Task: estimate the LDA result for ordered Sn0.5Ge0.5S (#123).
Answer: lowest zone-center optical phonon frequency (negative if imaginary) -146.4 cm-1

Q: What does LDA give for an ultrathin sheet of SnPtSe4 (lattice parameters set to SnPtS4 values)?
A: The computed band-gap energy is 0.43 eV.

Task: estimate the PBE result for PtNiAl4 (I422).
Answer: DOS within ~0.2 eV of EF 0.398 states/eV per atom

Q: What does MS2 give for Re6SiGeC2 (P4/mmm)?
A: The DOS within ~0.2 eV of EF is 0.966 states/eV per atom.

Q: What does LDA give for InGaO3 II?
A: The lowest zone-center optical phonon frequency (negative if imaginary) is 86.69 cm-1.

Task: estimate the MACE-MPA-0 (machine-learned potential) result for ordered AlP0.5As0.5 (#166) (remark: without LO-TO splitting).
Answer: top zone-centre optical mode 286 cm-1

Task: estimate the PBE result for AgCuS (#63) (biaxially strained by -1.5% in the (001) plane).
Answer: lowest zone-center optical phonon frequency (negative if imaginary) 39.13 cm-1

Task: estimate the GFN1-xTB (tight binding) result for 4H-GeC (P63mc) (+2% biaxial strain in the (0001) plane, other dimensions held) (remark: without LO-TO splitting).
Answer: top zone-centre optical mode 662 cm-1

Task: estimate the PBEsol result for an ultrathin sheet of MoS2 (uniaxially strained by +0.75% along a shortest lattice vector).
Answer: valence band maximum below the vacuum level 5.99 eV

Task: estimate the PBEsol result for Sr2ZrGeO6 (#38).
Answer: computed band-gap energy 2.37 eV

Task: estimate the PBEsol result for NaAuRe2O8 (#82).
Answer: volume 13.7 Å^3/atom

Q: What does PBEsol give for CoFe (#11)?
A: The DOS within ~0.2 eV of EF is 0.913 states/eV per atom, the mean Fermi velocity ⟨vF⟩ is 3.114 10⁵ m/s, the spin polarisation near the Fermi level is -64.97 % and the largest on-site spin moment is 2.561 μB.
As measured, CoFe (CuZn type, Pm-3m) has an ordered moment of 3 μB (for Fe, ordered state).